HSE06 predicts that SrIn (space group Pm-3m) has a calculated band gap Eg of 0.0 eV.

PBEsol+SOC predicts that Li4NpO5 (space group I4/m) has a calculated band gap Eg of 0.6 eV.

HSE06+D3(BJ) predicts that Bi2Ge3O9 (space group P6_3/m) ((11-20) in-plane biaxial strain of -3.6%) has a calculated band gap Eg of 4.4 eV.

HSE06 gives LuGaO3 (space group Imma) (on the lattice of LaGaO3) a calculated band gap Eg of 4.3 eV.

HSE06 predicts that Mg3La3NiPd2 (space group P-62m) (under biaxial strain of +2% in the (10-10) plane, other dimensions fixed) has a calculated band gap Eg of 0.0 eV.

LAK predicts that C5H13Cl3N2Cd (space group P2_1) (constrained to the C5H13Cl3N2Zn lattice) has a calculated band gap Eg of 5.0 eV.

r2SCAN predicts that BaVSbO6 (space group P312) has a calculated band gap Eg of 1.9 eV.

r2SCAN+D3(BJ) gives Hf2TiS5Se (space group P3m1) (constrained to the Hf2SnS5Se lattice) (remark: doubtful: two programs disagree under rev-vdW-DF2) a calculated band gap Eg of 0.4 eV.